{"compound": "titanium at the Σ13 (431)[1̄11] symmetric tilt boundary of face-centered cubic Cu", "system": "one solute atom per 0.98 nm²", "method": "r²SCAN", "remark": "this method missed its lab check", "segregation energy from a substitutional site in bulk Cu (negative if bound) (most stable site) [eV]": -0.64}